Simulation summary

Formula	Symmetry	Functional	Result
Sr2Be2SnO6	R-3m	DFT (r2SCAN)	volume 12.2 Å³/atom
monoclinic Rb2V3Cl8	#12	r2SCAN+U+rVV10	energy above hull 60 meV/atom; density 2.85 g/cm³